First-principles data

We ran r2SCAN+rVV10 on the reaction W-O + HF → W-F + H-O of one molecule with one W-O bond in amorphous-phase WO3 (min. found across such bonds) (remark: this method missed its lab check on reaction energies; a learned potential made the glass; its cells are open ones, with large voids; the search is unsure in glasses with a metal; the attacked bond doesn't fully break) and found that its reaction energy ΔE referenced to the isolated molecule and the bare glass, negative if favorable is -1.43 eV.
When the elementary step Si2Cl6* → SiCl2SiCl3* + Cl* at the Co/Si-terminated (110) surface of CoSi2 is calculated with RPBE//rev-vdW-DF2 (remark: not checked against measurements), the ΔEr (each adsorbed species calculated separately) is -0.83 eV.
We ran HSE06-D3(BJ)//r2SCAN+rVV10 on the etch step H2O2(g) → H2O (near the surface, with no covalent bond to it) + O (on the site's neighbour Si and a further Si), with the surface's Si-Si parted (the first reaction of H2O2 near the Si-Si back bond of (*Si)2(*SiH)SiH; biaxially strained by -2%) on Si(100)-(2×1), with one H on each dimer atom (1.14 nm² cell) (remark: not checked against measurements; a structure isn't fully relaxed) and found that its ΔE (separated reactants → product) is -2.08 eV.
We ran r2SCAN+rVV10 on the reaction F* + BF2* → BF3 (ligand's removal by a reducing agent's fragment; following BF3 → BF2* + F*; the grafted B is bonded to one Pt of the surface) on pristine Pt(111) surface (1.07 nm² supercell) (remark: not checked against measurements; its electronic state is in doubt) and found that its overall reaction energy, products separated is -0.90 eV, its reaction energy to the adsorbed products, before desorption is -1.24 eV and its energy of desorption of the gaseous product is 0.34 eV.